Computed values

Task: estimate the r2SCAN + T-matrix result for a bismuth-on-carbon substitution in 3C-SiC (charge +1) (remark: not checked against measurements; the defect's scattering is probably a little low; a charged defect's resonance can depend on the cell's size).
Answer: lowest resonant phonon-scattering frequency (sharp or broad, from the scattering phase shifts) 3.1 THz